InAl$_{3}$N$_{4}$(11$\bar{2}$0) slab (space group R3m, #160), 6.4 Å film by DFT-PBEsol → electron affinity 4.01 eV
baddeleyite (zirconia), (110) slab, 7.3 Å film by DFT-r2SCAN → electron affinity 1.98 eV [measured: ZrO2 (phase not stated): electron affinity 2.5 eV]
InGaSSe (space group Cm, #8), 2D form, 3 layers by HSE06@PBE (remark: doubtful) → electron affinity 3.70 eV
CsGaP (space group Immm), (100) surface, 7.7 Å film by DFT-PBEsol → electron affinity 2.94 eV
Al$_{5}$P$_{3}$As$_{2}$, (010)-cut slab, about 8 Å thick ({110} on the underlying cubic axes), with N for the outermost As by DFT-r2SCAN → electron affinity 3.69 eV
bismuth oxysulfide(100) slab (space group Pnnm, #58), 3.8 Å film by r2SCAN+rVV10 → electron affinity 3.14 eV
Ga8Te3Se5, sheet by mBEEF (remark: doubtful) → electron affinity 4.13 eV
nickel chloride (space group P6$_{3}$mc, #186), 2D form, 1 layer by MS2 → electron affinity 4.73 eV
Ca$_{3}$Ga$_{2}$O$_{6}$(101) slab (space group I4/mmm, #139), 7.4 Å film by DFT-r2SCAN → electron affinity 3.10 eV
sodium tetraiodoaluminate(100) slab (space group I$\bar{4}$, #82), 14.3 Å film by DFT-r2SCAN → electron affinity 2.38 eV
Sn$_{3}$Ge$_{2}$Si(100) slab (space group I$\bar{4}$m2, #119), 4.3 Å film, hydrogen-capped by HSEsol → electron affinity 3.02 eV
Cs$_{2}$MoOBr$_{5}$(100) slab (space group I4mm, #107), 15.0 Å film by DFT-r2SCAN → electron affinity 4.63 eV